Calculated properties

| Formula | System | Theory | Remark | Result |
|---|---|---|---|---|
| C at the Cu(111)/α-quartz SiO2(0001) coincidence interface with O-terminated SiO2 | one solute atom per 0.66 nm², with SiO2 strained 2.8% and 2.8% to fit a 4:1 surface-cell match at 0° rotation | RPBE | not checked against measurements; an idealized interface, with no sites tried inside the SiO2; a lower, rearranged form isn't counted | segregation energy from an interstitial site in bulk Cu (negative if bound) (most stable site) -0.16 eV |
| CFClI + H⁻ channel of DEA to gaseous CHFClI | - | B2GP-PLYP-D3(BJ)//ωB97X-D3(BJ) | not checked against measurements | thermochemical threshold energy at 0 K 3.46 eV |